Computed values

## gas-phase protolysis TaH3Cp2 + HCl → TaH2Cp2Cl + H2
ωB97X-D3(BJ) results
first reactant's reacting Ta–H bond length: 1.77 Å
MBO(Ta–H) for the reacting bond in the first reactant: 0.92
atomic charge of Ta in the first reactant from Hirshfeld population analysis: 0.25 e
H–Cl bond length (reacting bond, second reactant): 1.28 Å
BO_Mayer(H–Cl) of the reacting bond in reactant 2: 0.99

## metathesis reaction TaH3Cl2 + BH3 → TaH4Cl + BH2Cl in the gas phase
ωB97X-D3(BJ) results
newly formed Ta–H bond distance in product 1: 1.76 Å
Mayer bond order of the new Ta-H bond in the first product: 0.97
Hirshfeld charge of Ta in the first product: 0.59 e

## gas-phase proton-transfer reaction TaHCl4 + H2 → TaH2Cl3 + HCl
ωB97X-D3(BJ) results
newly formed Ta–H bond distance in product 1: 1.74 Å
Mayer bond order of the new Ta-H bond in the first product: 0.98
Hirshfeld charge of Ta in the first product: 0.57 e
r(H–Cl) for the bond formed in the second product: 1.28 Å
H–Cl Mayer bond order in the second product (new bond): 0.99